First-principles data

Task: estimate the MACE-MPA-0 (machine-learned potential) result for trigonal NiFe₂Ir (P3m1, trigonal).
Answer: c44 52.26 GPa, νH 0.354, longitudinal wave speed cL in a polycrystal 4.783 km/s, speed of sound (shear waves, polycrystal) 2.273 km/s and ΘD (elastic) 325.7 K

Q: What does r²SCAN+D3(BJ) give for PtSTe (P3m1) (at 1.5 GPa)?
A: The volume per atom is 20.3 Å^3/atom.

Q: What does WC give for 2H-SiC (P63mc)?
A: The computed Eg^dir is 3.853 eV.
Measurements on SiC (cubic, F-43m) find a smallest direct gap of 6.0 eV (300 K).

Q: What does DFT-LDA give for cubic antiperovskite GaNi₃N (at the lattice parameters of Mn₃GaN)?
A: The mean density of states in a window of roughly ±0.2 eV centred on EF is 0.363 states/eV per atom and the maximum local spin moment is 0.000 μB.